According to r²SCAN+rVV10, ZnGeN2 (110) [I-42d] has a surface energy of 2.17 J/m².

At the r²SCAN+rVV10 level, Rb2CdGeTe4 (012) [Fddd] shows a surface energy of 0.23 J/m².

At the r²SCAN+rVV10 level, PtSeS (10-13) [P3m1] (remark: may be polar) shows a surface energy of 0.77 J/m².

At the r²SCAN+U level, MnRh2O4 (111) [P2/m] shows a surface energy of 1.17 J/m².

According to r²SCAN+rVV10, Ba2Sn (100) [Pnma] has a surface energy of 0.59 J/m².

At the r²SCAN level, Nb9Ge2Sb (10-10) [P-3c1] shows a surface energy of 1.93 J/m².

According to r²SCAN, K2GeH2 (010) [P-1] has a surface energy of 0.18 J/m².

According to r²SCAN, scheelite-type LuVO4 (211) has a surface energy of 1.06 J/m².